Task: estimate the r2SCAN result for americium zirconium titanium oxide (Am₄Zr₃TiO₁₄) (R3̄m, rhombohedral).
Answer: volume 13.4 A^3/atom

Q: What does r2SCAN give for intermetallic Ba₂ZnGa₃Sn₄ (P4̄m2, tetragonal)?
A: The volume is 26.9 A^3/atom.

Task: estimate the r2SCAN result for intermetallic MgV₂Pd₈ (C2/m, monoclinic).
Answer: volume 14.8 A^3/atom

Task: estimate the r2SCAN+U+rVV10 result for Cs2NiO2 (I4/mmm).
Answer: volume 25.5 A^3/atom

Task: estimate the r2SCAN+rVV10 result for K2Ti2Se5 (C2/c).
Answer: volume 26.9 A^3/atom

Q: What does r2SCAN give for Ag2Sb3S6 (C2/m)?
A: The volume is 22.5 A^3/atom.

Task: estimate the r2SCAN result for gold indium gallium antimonide (Au₃InGaSb) (P2₁/m, monoclinic).
Answer: volume 20.6 A^3/atom

Q: What does r2SCAN give for intermetallic Y₂IrPdAl₄ (Amm2, orthorhombic)?
A: The volume is 19.1 A^3/atom.

Q: What does r2SCAN+U give for praseodymium cobalt iridium oxide (PrCoIrO₆) (P312, trigonal)?
A: The volume is 12.6 A^3/atom.

Q: What does r2SCAN give for RbGaAs₂O₇ (P1̄, triclinic)?
A: The volume is 14.4 A^3/atom.

Task: estimate the r2SCAN+U result for PuHfO3 (Pnma).
Answer: volume 13.6 A^3/atom

Q: What does r2SCAN+rVV10 give for sodium lithium uranium selenide (Na₃LiU₂Se₆) (C2/m, monoclinic)?
A: The volume is 25.0 A^3/atom.